* LuSb2O4Cl in P4/mmm, +2.4% biaxial strain in the (100) plane, other dimensions held: r2SCAN+D3(BJ) (remark: without LO-TO splitting) ω_max(Γ) 563 cm⁻¹
* InZnPtBa in R3m, under uniaxial strain of +1.5% in the [0001] direction: DFT-r2SCAN cell volume per atom 26.9 Å3/atom
* Pt2Ni in I4/mmm: DFT-HSE06 lowest q = 0 optical phonon frequency ν_opt (minus sign if imaginary) -91.99 cm⁻¹
* Sr2HfSe4 in Pbam: r2SCAN+D3(BJ) (remark: doubtful: it includes the strain energy of another functional's geometry) formation energy from the elements -2.00 eV atom⁻¹